Task: estimate the r2SCAN result for rhombohedral Ag<sub>6</sub>(TeO<sub>6</sub>)(O<sub>2</sub>) (space group R-3).
Answer: net magnetization 0.00 μB per atom